crystal  case  functional  shortest bond from adsorbate C to surface Cu [Å]
CF3 on clean Cu(111)  non-dissociative adsorption, θ = 1.14 nm⁻²  vdW-DF2  2.03